{"formula": "Y3SiN", "sg": "#63", "xc": "r²SCAN", "C44 [GPa]": 64.4, "C55 [GPa]": 68.9, "C66 [GPa]": 74.3}